Q: What does r²SCAN give for hexagonal LaRh6Ge4 (P-6m2)?
A: The bulk modulus is 190 GPa.

Q: What does r²SCAN give for rhombohedral Y2Mn5Co12 (R-3m)?
A: The formation energy is -0.05 eV/atom.